Computed values

When orthorhombic Ge3 La2 Pd2 Si1 (Amm2, #38) is calculated with rev-vdW-DF2, the DOS within ~0.4 eV of E<sub>F</sub> is 0.420 states/eV per atom. When a Nb<sub>Cu</sub> center in L21 TiCu<sub>2</sub>Al (site fraction 1/16) is calculated with r2SCAN meta-GGA, the DOS within ~0.4 eV of E<sub>F</sub> is 0.451 states/eV per atom. We ran SCAN+rVV10 on a neutral In<sub>Sb</sub> center (site 1 of 2) in triclinic ordered InAs<sub>0.25</sub>Sb<sub>0.75</sub> (P-1, #2) (32 atoms/cell) and found that its DOS within ~0.4 eV of E<sub>F</sub> is 0.481 states/eV per atom. When rhombohedral Al1 Ba1 Pd1 Sr1 (R3m, #160) is calculated with EV93, the DOS within ~0.4 eV of E<sub>F</sub> is 0.910 states/eV per atom. We ran vdW-DF-C09 on a Bi<sub>Sb</sub> center in orthorhombic Sb1 Sc4 Te3 (Cmmm, #65) (site fraction 1/4) and found that its DOS within ~0.4 eV of E<sub>F</sub> is 0.706 states/eV per atom. We ran BEEF-vdW on an Au<sub>Co</sub> center (12-fold site) in rhombohedral Co7 Ge3 Si3 Ti4 (R3m, #160) (site fraction 1/14) and found that its DOS within ~0.4 eV of E<sub>F</sub> is 0.841 states/eV per atom. When orthorhombic In3 Pb1 Ru2 (Fmmm, #69) is calculated with optB86b-vdW, the DOS within ~0.4 eV of E<sub>F</sub> is 0.595 states/eV per atom. We ran r2SCAN meta-GGA on β-WB (Cmcm, #63) and found that its DOS within ~0.4 eV of E<sub>F</sub> is 0.364 states/eV per atom. We ran vdW-DF3-opt2 on a Mn<sub>Mo</sub> center (next to 8 Mo) in cubic Mo3 Nb1 (Fm-3m, #225) (dopant: Mn, 16.7%) (remark: doubtful: the average over energy may be far from the value at the Fermi level itself, and can even change the other way) and found that its DOS within ~0.4 eV of E<sub>F</sub> is 0.712 states/eV per atom. We ran HSE06 hybrid DFT on hexagonal Ag2 Ge1 Pd6 (P-62m, #189) and found that its DOS within ~0.4 eV of E<sub>F</sub> is 0.293 states/eV per atom. We ran r2SCAN+rVV10 on an I<sub>S</sub> center (site 1 of 4) in 6R-TaS<sub>2</sub> (dopant: I, 6.25%) (remark: doubtful: the cells may differ in a second way, such as a distortion that only some of them made, so their differences needn't come from the stated change) and found that its DOS within ~0.4 eV of E<sub>F</sub> is 0.528 states/eV per atom. We ran vdW-DF-cx on a neutral N<sub>C</sub> center (site 1 of 2) in trigonal Al1 C2 N2 Nb3 (P3m1, #156) (32 atoms/cell) and found that its DOS within ~0.4 eV of E<sub>F</sub> is 0.436 states/eV per atom. We ran vdW-DF2 on an Au<sub>Ag</sub> center in tetragonal Ag1 Hf3 Mn2 (P4/mmm, #123) (site fraction 1/4) and found that its DOS within ~0.4 eV of E<sub>F</sub> is 0.838 states/eV per atom. When a neutral V<sub>Ir</sub> center (site 2 of 3) in tetragonal Ca2 Ga3 Ir4 Zn1 (P-4m2, #115) (40 atoms/cell) is calculated with HSE06 hybrid DFT, the DOS within ~0.4 eV of E<sub>F</sub> is 0.290 states/eV per atom. When a neutral Pt<sub>Al</sub> center in rhombohedral Al3 Pt1 Ta2 (R-3m, #166) (24 atoms/cell) is calculated with rev-vdW-DF2, the DOS within ~0.4 eV of E<sub>F</sub> is 0.550 states/eV per atom. When a Zn<sub>Al</sub> center in cubic Al1 Fe1 Hf1 Pt1 (F-43m, #216) (site fraction 1/8) is calculated with r2SCAN+rVV10, the DOS within ~0.4 eV of E<sub>F</sub> is 0.562 states/eV per atom, the spin polarisation near the Fermi level is 6.29 %, the total magnetization of the cell is 7.409 Bohr magnetons and the maximum spin magnetic moment on a single atom is 1.340 Bohr magnetons.